crystal, symmetry, case, functional, remark, top zone-centre optical mode [1/cm]
rhombohedral CaIn2SnO6, "R3, rhombohedral", under 12 GPa, HSE06, without LO-TO splitting, 686
triclinic ZrSe2Cl2, "P-1, triclinic", -, HSE06+D3, without LO-TO splitting, 337